{"formula": "GaN/AlxGa1−xN (x = 0.5625) heterojunction, pseudomorphic on GaN(0001)", "xc": "HSE06 with spin–orbit coupling", "barrier height for electrons going from GaN to Al0.5625Ga0.4375N [eV]": 0.648, "theoretical bandgap of GaN [eV]": 3.22, "theoretical bandgap of Al0.5625Ga0.4375N [eV]": 4.22}
{"formula": "1L-ZrS2 supported on Mo(110)", "xc": "r²SCAN+rVV10", "remark": "the sheet didn't stay whole", "energy per unit area to separate the interface into unrelaxed slabs [J/m²]": 2.49, "vertical distance between the monolayer and the surface [angstrom]": 2.07, "work function Φ of the contact [eV]": 4.67, "vacuum level shift on adding the 2D layer [eV]": 0.466}
{"formula": "Fm-3m VH2(111) on Fm-3m TiC(100)", "xc": "r²SCAN+rVV10", "separation work [J/m²]": 1.93, "shortest interatomic distance across the interface [angstrom]": 1.95, "work function difference (VH2 minus TiC) [eV]": -0.0644}
{"formula": "cubic KZnF3(100) grown on cubic Ge(100)", "xc": "r²SCAN+rVV10", "separation work [J/m²]": 0.841, "shortest interatomic distance across the interface [angstrom]": 2.24, "interface dipole potential step ΔV [eV]": -0.373}